First-principles data

bare Mo(110) versus chlorinated monoclinic HfO2(-111), with 2.3 terminal Cl and 6.9 bridging Cl per nm², initial uptake of bis(ethylbenzene)molybdenum with no inhibitor, precursor at 10 Pa by transition-state theory on rev-vdW-DF2//r²SCAN+rVV10 (no better than guessing on published processes) (remark: this method missed its lab check on sticking probabilities; first steps on ideal surfaces, not a film's selectivity; this approach missed its lab check on selectivity; uptake on Mo(110) may be too high; uptake on chlorinated HfO2 may be too low) → log10 of the uptake rate on Mo(110) over that on chlorinated HfO2 at 150 °C 16.6, log10 of the uptake rate on Mo(110) over that on chlorinated HfO2 at 250 °C 14.3, log10 of the uptake rate on Mo(110) over that on chlorinated HfO2 at 350 °C 12.7